DFT results

Q: What does HSEsol give for KNaS (P-43m)?
A: The E_f is -1.14 eV/atom.

Q: What does PBE give for Bi2Pt (I4/mmm)?
A: The E_f is -0.12 eV/atom.

Q: What does r2SCAN give for MgZnO2 (I41/amd)?
A: The E_f is -2.27 eV/atom.

Q: What does r²SCAN+rVV10 give for U2MnO6 (Immm)?
A: The E_f is -3.18 eV/atom.

Task: estimate the r²SCAN+D4 result for As2TeSeS (P1).
Answer: E_f -0.06 eV/atom

Q: What does r2SCAN give for KNpO4 (P4/nmm)?
A: The E_f is -2.50 eV/atom.

Q: What does r²SCAN+rVV10 give for ZnBaS2 (P3m1)?
A: The E_f is -1.44 eV/atom.

Measurements on Na2S3 (phase not stated) find a formation enthalpy of -103.4 kcal/mol (298 K).
Q: What does r²SCAN+rVV10 give for Na2S3 (Cmc21)?
A: The E_f is -0.81 eV/atom.

Task: estimate the r2SCAN result for InPt2K2 (C2/m).
Answer: E_f -0.27 eV/atom

Q: What does r2SCAN give for V8MgO9 (Pmmn)?
A: The E_f is -2.30 eV/atom.

Task: estimate the r²SCAN+U result for Fe2Co2Li3O8 (C2/m).
Answer: E_f -1.62 eV/atom

Q: What does r2SCAN give for GaBe2PTe2 (P3m1)?
A: The E_f is -0.47 eV/atom.